Within DFT-r2SCAN, CaMgZr$_{2}$N$_{4}$ (R$\bar{3}$m, No. 166) is found to have an optical dielectric constant calculated with r2SCAN of 8.11. Within DFT-r2SCAN, zinc(II) selenocyanate (I$\bar{4}$, No. 82) is found to have an optical dielectric constant calculated with r2SCAN of 3.32. SnGeCl$_{4}$ (Amm2, No. 38) was studied in DFT-r2SCAN, where its optical dielectric constant calculated with r2SCAN equals 4.94. Within DFT-r2SCAN, CdGaSbSe (R3m) is found to have an optical dielectric constant calculated with r2SCAN of 10.15. BaSbO$_{2}$Cl (Cmcm, No. 63) was studied in DFT-r2SCAN, where its optical dielectric constant calculated with r2SCAN equals 3.77. Within DFT-r2SCAN, K$_{2}$NbO$_{3}$(OH) (P1, No. 1) is found to have an optical dielectric constant calculated with r2SCAN of 3.67. Ca$_{2}$SbI (R$\bar{3}$m, No. 166) was studied in DFT-r2SCAN, where its optical dielectric constant calculated with r2SCAN equals 6.11. molybdic anhydride (R3c, No. 161) was studied in DFT-r2SCAN, where its optical dielectric constant calculated with r2SCAN equals 5.45. As measured, MoO3 (Pnma) has an electronic permittivity of 5.7. Within DFT-r2SCAN, KNaAs$_{2}$H$_{4}$ (C2, No. 5) is found to have an optical dielectric constant calculated with r2SCAN of 3.72. Within DFT-r2SCAN, monoclinic sodium metathioantimonite (C2/c, No. 15) is found to have an optical dielectric constant calculated with r2SCAN of 6.87. Within DFT-r2SCAN, Ga2SiAs2 (Imm2) is found to have an optical dielectric constant calculated with r2SCAN of 11.85. Within DFT-r2SCAN, spinel CdSc$_{2}$Se$_{4}$ is found to have an optical dielectric constant calculated with r2SCAN of 7.62. Cs$_{2}$CaSiO$_{4}$ (P2$_{1}$/m, No. 11) was studied in DFT-r2SCAN, where its optical dielectric constant calculated with r2SCAN equals 2.97. Within DFT-r2SCAN, Cu$_{4}$TiTe$_{4}$ (I$\bar{4}$2m, No. 121) is found to have an optical dielectric constant calculated with r2SCAN of 11.87. chlorine(IV) oxide (P$\bar{1}$, No. 2) was studied in DFT-r2SCAN, where its optical dielectric constant calculated with r2SCAN equals 5.29. Within DFT-r2SCAN, delafossite LuAgO$_{2}$ (R$\bar{3}$m, No. 166) is found to have an optical dielectric constant calculated with r2SCAN of 4.84.